Computed values

## Ag3F4LiSr4Te4 (I-42m, tetragonal)
HSE06 results
V/N: 22.7 Å3/atom

## IrMnTi4 (P4/mmm, tetragonal)
r²SCAN results
electronic density of states near the Fermi level (within about 0.2 eV): 0.979 states/eV per atom
spin polarization near E_F: -33.93 %
maximum spin magnetic moment on a single atom: 1.637 μB

## BiP5Rh9 (P2, monoclinic), dopants on mutually distant sites
GGA-PBEsol results
shortest Bi···Bi pair distance d_min: 4.920 angstrom

## Pb3SeSn2Te4 (I4/mmm, tetragonal), (100) surface, 8.9 Å thin film
GGA-PBEsol results
surface energy σ: 0.31 J m⁻²

## CuLaO3 (R-3c, rhombohedral), As-for-Cu substitution (AsCu), substitution level 1/8
HSE06 results
remark: doubtful: the cells may differ in a second way, such as a distortion that only some of them made, so their differences needn't come from the stated change
ΔE_sub: -6.55 eV

## AmCl3 (P63/m, hexagonal), neutral vacancy on the Cl sublattice (VCl), 24 atoms/cell
PBEsol+SOC results
total spin moment per cell: 34.68 μB
maximum spin magnetic moment on a single atom: 5.780 μB
maximum on-site orbital magnetic moment (absolute value): 1.645 μB

## ordered CdS0.2Te0.8 (R3m, rhombohedral)
GGA-PBEsol results
V/N: 32.2 Å3/atom

## Br2NbO, Sb-for-Nb substitution (SbNb) in a sheet, substitution level 1/8
r2SCAN+SOC results
remark: doubtful: it includes the strain energy of another functional's geometry
ΔE_sub: 4.50 eV

## Al5Ir4Pt (P4/mmm, tetragonal), (110) surface, 6.2 Å thin film
LDA results
remark: doubtful: it includes the strain energy of another functional's geometry
surface energy σ: 2.57 J m⁻²

## Ag3Cd2BiO6 (C2/m), (010) surface, 5.1 Å film
r²SCAN results
surface energy σ: 0.66 J m⁻²

## Ag7Au4Sb (C2/m, monoclinic)
PET-OMAD-S (machine-learned potential) results
V/N: 17.4 Å3/atom

## Fe2RhTi (F-43m, cubic), (110) surface, 6.2 Å thin film
SCAN+rVV10 results
remark: doubtful: it includes the strain energy of another functional's geometry
surface energy σ: 2.58 J m⁻²